amorphous In-Ga mixed oxide with a molar In-to-Ga ratio of 3:1, In atom (bonded to 6 O; 2.89 Å from the defect) at interstitial H (charge +1; as a hydroxyl; nearest metals In at 2.5 Å, In at 2.6 Å, In at 2.8 Å, In at 2.9 Å and In at 2.9 Å) / r2SCAN (remark: such values missed their lab check, which had only other elements; a learned potential made the glass; the sign means little, as η is near 1) / quadrupole coupling C_Q of ¹¹⁵In: -187 MHz / field-gradient asymmetry η: 0.96